DFT results

La2Ni3IrSn4 [P-4m2] was studied in r2SCAN, where its DOS within ~0.4 eV of EF equals 0.617 states/eV per atom. Within r2SCAN, Ni2Ru5 [R-3m] is found to have an a-axis length of 2.646 angstrom, a c lattice constant of 44.48 angstrom, a mass density of 11.50 g/cm3, an average nearest-neighbor distance ⟨dNN⟩ of 2.603 angstrom and a minimum nearest-neighbour distance of 2.594 angstrom. Substitutional Mo on the Ti site (MoTi) in LiNbO3-type magnesium titanium trioxide (1 out of 8) was studied in PBEsol, where its M_tot per cell equals 1.999 μB and its largest single-site spin moment (m_max) equals 1.359 μB. Within r2SCAN, a (110)-oriented MnTa4 surface [I4/m] (5.1 Å slab) is found to have a work function Φ of 4.26 eV.